crystal; space group; system; theory; Debye temperature from elastic constants [K]; experiment
gamma′-Ni3Al; Pm-3m; -; PBEsol; 528.0; Debye temperature 467 K (Cu3Au type, calorimetric, from fit at 10 to 15 K)
BeGeN2; I-42d; -; PBEsol; 851.6; -
cubic Mn3Si; #221; with the lattice vectors of Mn3Ge; r2SCAN; 495.1; -
MnPt7; R-3m; -; PET-OMat-S (machine-learned potential); 234.1; -
rhombohedral Cd3Be2Se4Te; #160; -; r2SCAN; 212.6; -
hcp Fe; #194; -; r2SCAN; 706.9; Fe (α (bcc), Im-3m): Debye temperature 470 K (ferromagnetic)
orthorhombic Pd4Ag5; #71; with the lattice vectors of Pd4Cu5; PBEsol; 382.7; -
rhombohedral Ta4Mo3; #160; -; PET-OMAD-S (machine-learned potential); 267.0; -
tetragonal NaAlGeSe4; #82; -; PBEsol; 179.0; -
monoclinic YAg5; #12; with the lattice vectors of ScAg5; PBEsol; 236.1; -
rhombohedral BaTiP2; #166; with the lattice vectors of BaHfP2; r2SCAN; 334.5; -
SrGe2Te3; P-3m1; -; HSE06; 252.1; -
monoclinic Ti2VMoC4; #12; -; r2SCAN; 911.9; -
wolframite-type ScNbO4; #13; -; PBEsol; 543.1; -
tetragonal Li3SbO4; #139; -; PBEsol; 663.1; -
CsKCa2Bi2; P4mm; -; PBEsol; 131.5; -